Within HSE06, the (10-11) Ti2Ta surface (space group P6/mmm) (film thickness 9.1 Å) is found to have a calculated energy gap of 0.00 eV.
Within mTASK, the (101) surface of TlAlPo2 (space group I4/mcm) (5.4 Å film) is found to have a VBM depth below vacuum of 4.73 eV.
Ti2Pt3Se10 (space group C2/m) was studied in EV93 (remark: doubtful: the gap is so narrow that the bands may be crossed or inverted), where its calculated lowest direct band-gap energy E_dir equals 0.144 eV.
Experimentally, Al2O3 (corundum, R-3c) has a band gap of 9.1 eV (300 K, normal-incidence specular reflectance). Within HSE06, Al2O3 (aluminum(III) oxide) (space group Pm) is found to have a calculated widest gap in the density of states around E_F of 6.295 eV and a calculated energy gap between occupied and unoccupied states of 6.295 eV.
Within HSE06, the (100) surface plane of Ta2Si (ditantalum silicide) (space group I4/mcm) (film thickness 15.3 Å) is found to have a work function φ of 3.81 eV.
A neutral palladium vacancy in VPdS2 (space group P-6m2) (36-site supercell, all Δμ = 0 relative to the elemental phases) was studied in vdW-DF2 (remark: doubtful: it includes the strain energy of another functional's geometry), where its formation energy equals 0.57 eV.
A neutral aluminum-on-scandium antisite defect (site 3 of 3) in Sc3InAl2N6 (space group Cm) (36-atom supercell) was studied in r²SCAN, where its average outward displacement of the defect's nearest neighbors equals -0.100 angstrom and its maximum host-atom displacement equals 0.138 angstrom.
Within BEEF-vdW, a (10-11) film of Sr4In2Ga (about 14 Å thick (on the ordered crystal's own axes), with La for the outermost Sr) is found to have a work function φ of 3.16 eV.
Within PBEsol, the (110) surface of Ba2YMoO6 (space group Fm-3m) (11.8 Å film) is found to have a work function φ of 3.00 eV.
A neutral V vacancy in V2W (space group I4/mmm) (27-atom cell, V-rich) was studied in r²SCAN, where its formation energy equals 3.44 eV.
the (10-10) YCu3Ga2 surface (space group P6_3/mmc) (film thickness 3.5 Å) was studied in HSE06 (remark: doubtful: it includes the strain energy of another functional's geometry), where its surface formation energy equals 1.30 J/m^2.
Within PBEsol, the (101) surface of Sc3Cu2 (space group P4/mmm) (12.6 Å film) is found to have a work function φ of 3.69 eV.
A neutral Hf vacancy in HfSnO4 (space group I-4m2) (30-atom cell) was studied in BEEF-vdW, where its net spin magnetisation per cell equals 4 Bohr magnetons and its largest local magnetic moment (spin contribution) equals 0.563 Bohr magnetons.
the (100) AuAsO4 surface (space group I-4) (film thickness 12.1 Å) was studied in r2SCAN+D3(BJ), where its surface formation energy equals 0.60 J/m^2.
the (110) V4CrCo surface (space group P4/mmm) (film thickness 6.1 Å) was studied in r2SCAN+rVV10 (remark: doubtful), where its surface formation energy equals 2.91 J/m^2.
Within r2SCAN+rVV10, Fe2Co2Ni (space group I4mm) is found to have a density of states N(E) averaged over approximately E_F ± 0.2 eV of 0.811 states/eV per atom, a spin polarization around the Fermi energy of -68.88 % and a largest local magnetic moment (spin contribution) of 2.908 Bohr magnetons.
An ultrathin sheet of BiSbSeTe2 (space group Cm) (1 ML) was studied in r2SCAN+D4, where its VBM depth below vacuum equals 5.23 eV.
Within r2SCAN+D3(BJ), a neutral Ru-on-Si antisite (next to 3 Ru and 6 Ta) in TaRuSi (space group P21/m) (36-atom cell) is found to have a density of states N(E) averaged over approximately E_F ± 0.4 eV of 0.587 states/eV per atom.
Li2TlI3 (space group P-4m2) was studied in HSE06, where its K_0 equals 16 GPa.
the (11-20) Ti2V2CN3 surface (space group R-3m) (film thickness 5.9 Å) was studied in HSE06, where its work function φ equals 3.62 eV.
Sn3Ge5Si4 (space group Pm) was studied in LDA, where its K_0 equals 70 GPa.
Within optB88-vdW, a neutral Sb vacancy (site 2 of 2) in In7P2As2Sb3 (space group I-4m2) (28-atom cell, from the pure elements) (remark: doubtful: it includes the strain energy of another functional's geometry) is found to have a formation energy of 1.59 eV.
Within AM05, Ca substituting for Mg in SrMg2H6 (space group P-31m) (1 in 6) (remark: doubtful: it includes the strain energy of another functional's geometry) is found to have a substitutional energy of -0.47 eV.
Measurements on undoped Mg2SiO4 (forsterite, Pnma) find a band gap of 8.4 eV (single crystal). Within PBEsol, tin at the magnesium position in ringwoodite (dimagnesium silicate) (1 out of 16) is found to have a calculated widest gap in the density of states around E_F of 2.267 eV and a calculated energy gap between occupied and unoccupied states of 2.121 eV.